Formula	System	Theory	Magnetization M [μB/atom]
V₄Mo	thin (0001)-oriented layer, thickness ≈ 9 Å, indexed as {111} in the underlying cubic cell, Ti substituted for the outermost V	DFT-PBEsol	0.2